Calculated properties

| Crystal | Symmetry | Functional | Cell volume per atom [A^3/atom] |
|---|---|---|---|
| BiAlB2O6 | C2 | r²SCAN | 13.5 |